Computed values

C40 TaSi₂(0001) surface (P6₂22, hexagonal), slab thickness = 8.8 Å | PET-OMAD-S (machine-learned potential) | γ_surf: 2.3 J/m²
RhCoAl2 (P4/mmm), (110) surface, 4.2 Å film | DFT (PBE) | γ_surf: 2.1 J/m²
wolframite InTaO₄(001) surface (P2/c, monoclinic), slab thickness = 7.8 Å | PET-OMAD-S (machine-learned potential) | γ_surf: 1.5 J/m²
Be3Ni (I4/mmm), (100) surface, 4.7 Å film | DFT (PBE) (remark: doubtful: it includes the strain energy of another functional's geometry) | γ_surf: 2.4 J/m²
Ga2NAs (R3m), (11-20) surface, 7.3 Å film | DFT (PBE) | γ_surf: 0.2 J/m²
PtNiGeSi(010) surface (P2₁/m, monoclinic), slab thickness = 5.3 Å | MACE-MPA-0 (machine-learned potential) | γ_surf: 1.3 J/m²
Te₁₁Se(001) surface (C2, monoclinic), slab thickness = 17.7 Å | revPBE (remark: doubtful: it includes the strain energy of another functional's geometry) | γ_surf: 0.4 J/m²
C14 CaMg₂(101̄0) surface, slab thickness = 16.2 Å | r2SCAN meta-GGA | γ_surf: 0.7 J/m²